Calculated properties

r2SCAN+D3(BJ)-ATM+SOC run on ordered Hg₀.₁₂₅Zn₀.₈₇₅S [Cm], neutral vacant zinc site (site 4 of 7), 32-atom cell, from the pure elements (remark: doubtful: it includes the strain energy of another functional's geometry) finished: formation enthalpy = 4.61 eV
PET-OMat-S (machine-learned potential) run on In3Al3As5Sb [P3m1], neutral As vacancy (site 3 of 5), 36-atom cell, from the pure elements finished: formation enthalpy = 2.27 eV
HSE06 hybrid DFT run on Ag2SnGeTe4 [Fmm2], neutral Sn vacancy, 32-atom cell, from the pure elements (remark: doubtful: it includes the strain energy of another functional's geometry) finished: formation enthalpy = 1.26 eV
DFT (PBEsol) run on NbMo₅PtAg [Pmm2], neutral molybdenum on the silver site, 32-atom cell, from the pure elements finished: formation enthalpy = -1.29 eV
SevenNet-0 (machine-learned potential) run on Sc₆ReO₁₂ [R-3], neutral interstitial helium, 38-atom cell, from the pure elements finished: formation enthalpy = 0.11 eV
BEEF-vdW run on LaPdIn₄Ga₂ [P4/mmm], neutral interstitial oxygen, 32-atom cell, from the pure elements (remark: doubtful: it includes the strain energy of another functional's geometry) finished: formation enthalpy = -2.39 eV
r2SCAN meta-GGA run on Ti₂SiAs₃ [P-4m2], neutral arsenic on the silicon site, 48-atom cell, from the pure elements finished: formation enthalpy = 0.30 eV
PET-MAD-S 1.6 (machine-learned potential) run on Hg2Zn2S3Se [Cm], neutral S interstitial, 32-atom cell, from the pure elements finished: formation enthalpy = 1.53 eV